Simulation summary

[PBEsol] tetragonal TiNbN2 (space group I4_1/amd), (001) face, 6.4 Å film: mean nearest-neighbour distance = 2.069 Å, film thickness (nucleus to nucleus) = 4.541 Å, minimum atomic pair distance r_min = 1.949 Å
[PBE] chlorargyrite (AgCl), (001) face, 11.2 Å film: mean nearest-neighbour distance = 2.774 Å, film thickness (nucleus to nucleus) = 8.563 Å, minimum atomic pair distance r_min = 2.747 Å